Simulation summary

Formula, Case, Theory, Remark, Result
H-covered Ge(100)-(2×1) at 1 ML (one H per dimer atom), "reaction Ge-H* + AlCl3 → Ge-AlCl2* + HCl (ligand exchange on a hydrogen-ended surface), surface supercell of 1.28 nm²", transition-state theory on rev-vdW-DF2//r2SCAN+rVV10, not checked against measurements; a higher saddle may lie on the way; other bonds change too; the products lie above the transition state, log10(k/s⁻¹) from the adsorbed state at 300 °C 3.0; log10(k/s⁻¹) from the adsorbed state at 400 °C 4.5
(0001)-oriented beta-Si₃N₄ with surface concentrations of 6.0 NH₂/nm2 and 6.0 NH/nm2, "reaction N-H* + SiMe4 → N-SiMe3* + CH4 (first ligand exchange), simulation cell of area 1.50 nm²", transition-state theory on HSE06-D3(BJ)//r2SCAN+rVV10 with a ωB97M-V cluster correction, r2SCAN+rVV10 missed its lab check on barriers, log10(k/s⁻¹) from the adsorbed state at 100 °C -19.0; log10(k/s⁻¹) from the adsorbed state at 200 °C -12.4; log10(k/s⁻¹) from the adsorbed state at 300 °C -8.1; log10(k/s⁻¹) from the adsorbed state at 400 °C -5.1
amorphous SiO2 with 4.1 OH per nm², "etch step (*O)3SiF + HF(g) + iPrOH(g) → (*O)2SiF2 + *OH + CH3(CH(CH3)(OH))(g) (HF breaking the Si-O back bond, with iPrOH as the proton's relay), at the Si that starts bonded to F at 1.58, O at 1.60, O at 1.61 and O at 1.63 Å, whose 1.61 Å bond breaks, 1.45 nm² cell", transition-state theory on r2SCAN+rVV10, "this method missed its lab check on barriers; a higher saddle may lie on the way; one patch of a glass that a learned potential made; one site of one small amorphous model; the reference surface relaxed to a lower form; the surface is metastable, as it has a lower form", log10(k/s⁻¹) for barrier crossing from the adsorbed state at 25 °C -4.7; log10(k/s⁻¹) for barrier crossing from the adsorbed state at 250 °C 2.5; log10(k/s⁻¹) for barrier crossing from the adsorbed state at 600 °C 6.3
otherwise clean Si(001)-2×1 with an in-plane strain of −3.0%, "reaction SiH3* → SiH2* + H* (decomposition of an adsorbed fragment; the group's H moves to a surface Si atom that is three or more bonds from its site, and its Si atom bonds to a surface Si atom that is two bonds from its site) at the two atoms of one dimer (Si-SiH3 and Si-H), surface supercell of 2.22 nm²", transition-state theory on r2SCAN+rVV10, "this method missed its lab check on barriers; a state with two lone dangling bonds may have a lower, spin-polarized form", "log₁₀ of the first-order rate constant for barrier crossing at 400 °C, in s⁻¹ 4.5; log₁₀ of the first-order rate constant for barrier crossing at 600 °C, in s⁻¹ 6.1; log₁₀ of the first-order rate constant for barrier crossing at 800 °C, in s⁻¹ 7.2; log₁₀ of the first-order rate constant for barrier crossing at 1000 °C, in s⁻¹ 7.9"